First-principles data

r2SCAN with HSE06 band edges gives O-site C (C_O) in Pr2(HPO3)3·H2O (space group P21/c) (site 4e at 0.34 0.12 0.8, in equilibrium with the phases into which the crystal would decompose) a defect formation energy at the valence band maximum (q = +4) of -5.16 eV, a defect formation energy at the valence band maximum (q = +3) of -2.57 eV, a defect formation energy at the valence band maximum (q = +1) of 1.10 eV, a defect formation energy at the valence band maximum (q = 0) of 4.19 eV, a defect formation energy at the valence band maximum (q = -1) of 9.28 eV and a defect formation energy at the valence band maximum (q = -2) of 13.42 eV. r2SCAN with HSE06 band edges gives Si-site Al (Al_Si) in Ba5Si2N6 (space group P212121) (site 4a at 0.19 0.38 0.15, in equilibrium with the phases into which the crystal would decompose) a defect formation enthalpy with the Fermi energy at midgap of 0.45 eV.